DFT results

Calculations on the reaction O-H* + HfCpCl3 → O-Hf(C5H5)Cl2* + HCl (HfCpCl3 = trichloro(cyclopentadienyl)hafnium) at a full inhibitor layer of bis(dimethylamino)dimethylsilane (bound by SiMe2(NMe2)2 + H* → SiC4H12N* + C2H7N; 1.7 per nm²), less one molecule per cell, on amorphous HfO2 with 6.7 OH per 100 Å² of surface (1.19 nm² cell) with HSE06-D3(BJ)//r²SCAN+rVV10 (remark: not checked against measurements; from a constrained structure, not a true saddle; one patch of a glass that a learned potential made) yield a transition-state energy (relative to the separated reactants) of -1.08 eV, an activation barrier (from the adsorbed state) of 0.55 eV and a shift of the transition-state energy by the inhibitor (inhibited less uninhibited surface, each at its best site) of 0.33 eV. Calculations on the reaction O-H* + RuCpEt(CO)2 → O-RuEt(CO)2* + CpH (RuCpEt(CO)2 = dicarbonyl(cyclopentadienyl)(ethyl)ruthenium) at a full inhibitor layer of (dimethylamino)trimethylsilane (bound by SiMe3(NMe2) + H* → SiC3H9* + C2H7N; 0.7 per nm²) on methylated amorphous SiO2 with 2.8 Si-CH3/nm² and 1.4 OH/nm² (model of SiOCH) (1.45 nm² cell) with r²SCAN+rVV10 (remark: not checked against measurements; one patch of a glass that a learned potential made; the slab may have a lower form) yield a transition-state energy (relative to the separated reactants) of 1.06 eV, an activation barrier (from the adsorbed state) of 1.69 eV, a shift of the transition-state energy by the inhibitor (inhibited less uninhibited surface, each at its best site) of 0.54 eV, a reaction energy (from the separated reactants to the adsorbed products) of 0.67 eV and a reaction energy (from the separated reactants to the separated products) of 1.63 eV. With r²SCAN+rVV10, we obtain for the reaction N-H* + HfCp(NMe2)3 → N-Hf(C5H5)(NMe2)2* + HNMe2 (HfCp(NMe2)3 = (cyclopentadienyl)tris(dimethylamido)hafnium) at a full inhibitor layer of benzenethiol (bound by PhSH + NH2* → C6H5S* + NH3; 3.4 per nm²) on amorphous Si3N4 with 4.3 NH2 and 4.3 NH per 100 Å² of surface (1.16 nm² cell) (remark: not checked against measurements; from a constrained structure, not a true saddle; its edge-sharing tetrahedra may be unusually reactive; one patch of a glass that a learned potential made; the slab has a lower form) a transition-state energy (relative to the separated reactants) of 6.41 eV, an activation barrier (from the adsorbed state) of 7.14 eV and a shift of the transition-state energy by the inhibitor (inhibited less uninhibited surface, each at its best site) of 6.89 eV. Calculations on the reaction [C3H8N]* + HfCp(NMe2)3 → NMe2* + [C3H8N]Hf(C5H5)(NMe2)2* (HfCp(NMe2)3 = (cyclopentadienyl)tris(dimethylamido)hafnium) at a full inhibitor layer of trimethylamine (bound by NMe3 → C3H8N* + ½ H2; 3.2 per nm²), less one molecule per cell, on clean Ru(0001) surface (1.57 nm² cell) with rev-vdW-DF2//r²SCAN+rVV10 (remark: not checked against measurements; an unconfirmed saddle) yield a transition-state energy (relative to the separated reactants) of 1.11 eV and an activation barrier (from the adsorbed state) of 1.99 eV. With optB88-vdW//r²SCAN+rVV10, we obtain for the reaction Ru(tmm)(CO)3 → C7H5O3Ru* + H* (by C-H scission; Ru(tmm)(CO)3 = tricarbonyl(trimethylenemethane)ruthenium) at a full inhibitor layer of butylphosphonic acid (bound by BuPO3H2 → PC4H10O3* + ½ H2; 5.4 per nm²), less one molecule per cell, on clean W(110) surface (1.48 nm² cell) (remark: not checked against measurements; an unconfirmed saddle; the reference layer relaxed to a lower form) a transition-state energy (relative to the separated reactants) of 1.52 eV, an activation barrier (from the adsorbed state) of 2.11 eV and a shift of the transition-state energy by the inhibitor (inhibited less uninhibited surface, each at its best site) of 6.10 eV. Calculations on the reaction [CH3S]* + Mo(CO)6 → [CH3S]Mo(CO)5* + CO at a full inhibitor layer of methanethiol (bound by MeSH + OH* → CH3S* + H2O; 4.5 per nm²) on amorphous Al2O3 with 7.2 OH per 100 Å² of surface (1.11 nm² cell) with ωB97M-V//r²SCAN+rVV10 (remark: not checked against measurements; one patch of a glass that a learned potential made; the slab has a lower form) yield a transition-state energy (relative to the separated reactants) of 0.50 eV, an activation barrier (from the adsorbed state) of 1.26 eV, a reaction energy (from the separated reactants to the adsorbed products) of 0.08 eV and a reaction energy (from the separated reactants to the separated products) of 0.09 eV.